gas-phase reaction CoCp2 + SiF(OSiH3)3 → CoCpF + Si(OSiH3)3(cyclo[CHCHCHCHCH]), second reactant: a molecular model of a fluoride; surface modeled: silica by transition-state theory with Eckart tunneling on r2SCAN-D4//ωB97X-D3(BJ) (remark: not checked against measurements; needs a change of spin, so may be far slower; another path, which needs no crossing of spins, may set the rate) => log10 of the rate constant in cm³ molecule⁻¹ s⁻¹ (100 °C, quartet path, high-pressure limit) -40.7, log10 of the rate constant in cm³ molecule⁻¹ s⁻¹ (200 °C, quartet path, high-pressure limit) -35.4, log10 of the rate constant in cm³ molecule⁻¹ s⁻¹ (300 °C, quartet path, high-pressure limit) -32.0, log10 of the rate constant in cm³ molecule⁻¹ s⁻¹ (400 °C, quartet path, high-pressure limit) -29.5
the gas-phase protolysis ZrF3I + HI → ZrF2I2 + HF by transition-state theory with Eckart tunneling on PW6B95-D3(BJ)//ωB97X-D3(BJ) (remark: the same calculation in ωB97M-V missed its lab check on rates) => log10 of the rate constant in cm³ molecule⁻¹ s⁻¹ (100 °C, high-pressure limit) -18.3, log10 of the rate constant in cm³ molecule⁻¹ s⁻¹ (200 °C, high-pressure limit) -17.2, log10 of the rate constant in cm³ molecule⁻¹ s⁻¹ (300 °C, high-pressure limit) -16.5, log10 of the rate constant in cm³ molecule⁻¹ s⁻¹ (400 °C, high-pressure limit) -15.9
abstraction Pt(CH3)2(CO)2(g) + O(g) → Pt(CH2)(CH3)(CO)2(g) + OH(g) by transition-state theory with Eckart tunneling on ωB97M-V//ωB97X-D3(BJ) (remark: not checked against measurements) => log10 of the rate constant in cm³ molecule⁻¹ s⁻¹ (100 °C, high-pressure limit) -13.0, log10 of the rate constant in cm³ molecule⁻¹ s⁻¹ (200 °C, high-pressure limit) -12.8, log10 of the rate constant in cm³ molecule⁻¹ s⁻¹ (300 °C, high-pressure limit) -12.6, log10 of the rate constant in cm³ molecule⁻¹ s⁻¹ (400 °C, high-pressure limit) -12.4
vapor-phase ligand metathesis of MoF6 with Ga(CH3)3 giving Mo(CH3)F5 and Ga(CH3)2F by transition-state theory with Eckart tunneling on PBE0-D3(BJ)//ωB97X-D3(BJ) (ωB97X-V for some structures) (remark: not checked against measurements) => log10 of the rate constant in cm³ molecule⁻¹ s⁻¹ (100 °C, high-pressure limit) -20.2, log10 of the rate constant in cm³ molecule⁻¹ s⁻¹ (200 °C, high-pressure limit) -19.1, log10 of the rate constant in cm³ molecule⁻¹ s⁻¹ (300 °C, high-pressure limit) -18.3, log10 of the rate constant in cm³ molecule⁻¹ s⁻¹ (400 °C, high-pressure limit) -17.8